DFT results

BaSrIrBiO6 (space group P1)
functional: HSE06 hybrid DFT
remark: doubtful
mixing energy relative to Ba2IrBiO6 and Sr2IrBiO6 in the P-1 structure: 9.216 meV/atom